Computed values

Experimentally, AlN (P63mc) has a cohesive energy of 5.76 eV per atom (heats of formation). Experimentally, AlN (wurtzite, P63mc) has a density of 3.26 g/cm³ (300 K). At the r2SCAN level, zincblende aluminium nitride shows a theoretical density of 3.26 g/cm^3, a decomposition energy ΔE_d (compound minus competing phases) of 24 meV per atom and a cohesive energy of 5.80 eV/atom.

At the r²SCAN+rVV10 level, monoclinic SbS [P2_1/c] shows a net spin moment of 0.00 μB per atom.

According to r²SCAN+rVV10, tetragonal lithium indate has a K_0 of 113 GPa.

According to r2SCAN, the (11-22) hexagonal Zr2Co3Al surface [P6_3/mmc] has a work function φ of 4.07 eV.